According to r2SCAN shifted to the HSE06 gap, CsKF3 (P21/m) has an Abbe value of 13. At the r2SCAN+rVV10 shifted to the HSE06 gap level, RbBr2Cl (R3m) shows an Abbe value of 14. According to r2SCAN+rVV10 shifted to the HSE06 gap, caesium dichloroiodide (R-3m) has an Abbe value of 20. According to r2SCAN+rVV10 shifted to the HSE06 gap, C14H11F6N2OP (P-1) has an Abbe value of 5.7. At the r2SCAN+rVV10 shifted to the HSE06 gap level, C40H26K2O8 (C2/c) shows an Abbe value of 8.2. According to r2SCAN+rVV10 shifted to the HSE06 gap, C9H7N3 (P-1) has an Abbe value of 4.4. At the r2SCAN+rVV10 shifted to the HSE06 gap level, C9H11N3S2 (P-1) shows an Abbe value of 9.9. According to r2SCAN+rVV10 shifted to the HSE06 gap, C15H15F2N3O4S (P-1) has an Abbe value of 6.0. At the r2SCAN+rVV10 shifted to the HSE06 gap level, C12H11N3O (P21) shows an Abbe value of 4.7. According to r2SCAN shifted to the HSE06 gap, BaF3 (R-3m) has an Abbe value of 3.6. According to r2SCAN+rVV10 shifted to the HSE06 gap, C7H9N3O4 (P-1) has an Abbe value of 6.6. According to r2SCAN+rVV10 shifted to the HSE06 gap, AgF2 (Immm) has an Abbe value of 5.4.